Simulation summary

Ta2NiP (space group Amm2) by DFT (r2SCAN) => Fermi-level density of states 0.39 per eV per atom
ZrAg3In (space group Cmcm) by DFT (r2SCAN) => Fermi-level density of states 0.32 per eV per atom
Ti4Mo2Al3 (space group C2/m, #12) by DFT (r2SCAN) => Fermi-level density of states 0.82 per eV per atom
Sc5Au4Al (space group P4/mmm, #123) by DFT (r2SCAN) => Fermi-level density of states 0.59 per eV per atom
YHf2Ir3 (space group P4/mmm, #123) by DFT (r2SCAN) => Fermi-level density of states 0.68 per eV per atom
Ca2MgIn2 (space group C2/m, #12) by DFT (r2SCAN) => Fermi-level density of states 0.52 per eV per atom
pyrite-type PdN2 by DFT (r2SCAN) => Fermi-level density of states 0.038 per eV per atom
PdCu7 (space group Fm-3m) by DFT (r2SCAN) => Fermi-level density of states 0.26 per eV per atom